At the DFT-r2SCAN level, Mn diffusion along the Σ27 (115)[1-10] symmetric tilt grain boundary in fcc Cu (remark: this method missed its lab check) shows an energy of the substitutional Mn above the most stable state of Mn there of 0.00 eV, an energy of the pair of substitutional Mn and a vacancy on Cu sites above the most stable state of Mn there of 0.87 eV and an energy of the Mn interstitial or interstitialcy above the most stable state of Mn there of 1.50 eV.